According to DFT (LDA), the Al₂GaPtRu₂ (100) surface (space group Cmmm) (10.6 Å thick film) has a N(EF) of 0.431 states/eV per atom.

According to DFT-r2SCAN, a (110)-oriented film of CoFe (ca. 12 Å thick, outermost iron exchanged for manganese) has a N(EF) of 0.295 states/eV per atom, a spin polarization around the Fermi energy of 9.22 % and a largest single-site spin moment (m_max) of 3.708 μ_B.

According to DFT (LDA), the Al₄AuCu (110) surface (space group Cmme) (6.6 Å thick film) (remark: doubtful) has a N(EF) of 0.287 states/eV per atom.

At the DFT-PBE level, the (111) surface of W (space group Im-3m) (4.6 Å film) (remark: doubtful) shows a N(EF) of 0.613 states/eV per atom.

At the WC level, AlBP₂ (space group Cm) shows a N(EF) of 0.173 states/eV per atom.

At the optB88-vdW level, the Ge₂NiPt (100) surface (space group Pmn2₁) (3.7 Å thick film) shows a N(EF) of 0.357 states/eV per atom.

At the DFT-PBE level, Au₄LuZr (space group C2/m) shows a N(EF) of 0.246 states/eV per atom.

At the rVV10 level, B1 aluminium arsenide shows a N(EF) of 0.419 states/eV per atom and a mean Fermi velocity ⟨vF⟩ of 7.319 10⁵ m/s.

At the DFT-PBE level, AlGaMn₂ (space group Pmmm) shows a N(EF) of 0.508 states/eV per atom, a spin polarization around the Fermi energy of -35.12 %, a Voigt–Reuss–Hill shear modulus of 76.38 GPa, a Hill-averaged Young's modulus of 191.9 GPa and a largest single-site spin moment (m_max) of 2.436 μ_B.

At the optB88-vdW level, a 2D slab of GaSbSe₂Te (space group R3m) (2L) shows a N(EF) of 0.169 states/eV per atom.

According to DFT-PBE, a (010) slab of TiSi₂ (titanium disilicide) (space group Immm) (5.1 Å thick film) has a N(EF) of 0.853 states/eV per atom.

At the RPBE+D3 level, a (110)-oriented film of GeSe₂ (germanium(IV) selenide) (ca. 7 Å thick, outermost selenium exchanged for sulfur) shows a N(EF) of 0.347 states/eV per atom.

According to LDA (VWN), a 2D slab of MoTe₄W (space group Pm) (layer count 1) has a N(EF) of 0.200 states/eV per atom.

According to DFT (LDA), the (110) surface of ScTaRu2 (space group Fm-3m) (6.7 Å film) (remark: doubtful) has a N(EF) of 0.987 states/eV per atom.

According to DFT-PBE, the (11-20) surface of Si2CGe (space group R3m) (6.9 Å film) has a N(EF) of 0.289 states/eV per atom.

At the r2SCAN+D3(BJ)-ATM level, a 2D slab of CuO₂Sn (space group P4mm) (4L) shows a N(EF) of 0.211 states/eV per atom.